Task: estimate the MACE-MPA-0 (machine-learned potential) result for Cu5SbAsO10 (P1, triclinic).
Answer: G_Hill 23.60 GPa, Hill-averaged Young's modulus 61.33 GPa, maximum phonon frequency at Γ (simulation cell) 717.2 1/cm, Poisson's ratio from the Hill-averaged bulk and shear moduli 0.299, vL (polycrystal) 3.982 km/s and aggregate shear-wave velocity VS 2.131 km/s

Task: estimate the PBEsol result for Ta2C (P-31m).
Answer: DOS within ~0.4 eV of EF 0.388 states/eV per atom

Q: What does HSE06 give for lithium orthothiophosphate (Fmm2, orthorhombic) (under -0.75% of biaxial strain in the (110) plane (on the ordered crystal's own axes))?
A: The theoretical width of the largest electronic gap close to EF is 3.944 eV and the theoretical gap between the highest occupied and lowest unoccupied levels is 3.944 eV.

Task: estimate the PBEsol result for As substituting for Si (next to 2 Nb, 6 Si and 4 Ta) in NbTaSi2 (Pmm2) (25% As).
Answer: lattice parameter a 3.261 Å, unit-cell parameter b 3.804 Å, c-axis length 5.192 Å, ⟨d⟩ from the doped site to its 12 NNs 2.883 Å and atomic volume change ΔΩ/Ω0 3.010 %

Q: What does PBE give for the (001) KSbS2 surface (C2/c, monoclinic) (14.8 Å film)?
A: The ⟨dNN⟩ is 2.638 Å, the film thickness measured between the outermost atomic centers is 12.19 Å and the separation of the closest pair of atoms is 2.368 Å.

Task: estimate the MACE-MPA-0 (machine-learned potential) result for the (100) GeSiN2O surface (P2_1, monoclinic) (14.4 Å film).
Answer: surface energy σ 1.59 J/m^2

Task: estimate the PBE result for the (001) rutile-type silicon dioxide surface (8.1 Å film).
Answer: ⟨dNN⟩ 1.705 Å, film thickness measured between the outermost atomic centers 7.018 Å and separation of the closest pair of atoms 1.669 Å

Q: What does revPBE give for a free-standing 2D crystal of W3S5Te (Cm, monoclinic) (2 layers)?
A: The mh* (harmonic average over directions) is 1.340 mₑ.

Q: What does PBEsol give for CaPbZrHfO6 (R3m)?
A: The theoretical bandgap is 3.55 eV.

Q: What does PBEsol give for PtCoGeSi (P2_1, monoclinic)?
A: The mean atomic volume is 13.3 Å³/atom.

Q: What does r2SCAN give for the (100) ordered NiGe0.5Si0.5 surface (P2_1, monoclinic) (9.2 Å film)?
A: The DOS within ~0.2 eV of EF is 0.337 states/eV per atom.

Task: estimate the r2SCAN result for the (100) TiWO4 surface (I-4m2, tetragonal) (7.8 Å film) (remark: doubtful).
Answer: DOS within ~0.2 eV of EF 0.118 states/eV per atom